bcc Mo Σ19 (116)[11̄0] symmetric tilt grain boundary containing F, Γ = 1/0.61 atoms/nm² by PBEsol (remark: the same calculation in r2SCAN missed its lab check) -> segregation energy from a substitutional site in bulk Mo (negative if bound) (most stable site) -3.07 eV